Ag$_2$ZrBaSb$_4$ [P4mm, No. 99] | PET-OMAD-S (machine-learned potential) | bulk modulus 59 GPa
ordered CdS$_{0.5}$Te$_{0.5}$ [R3m, No. 160], +2% uniaxial strain along [1-100] | PBEsol | strain averaged over the two transverse directions -0.691 %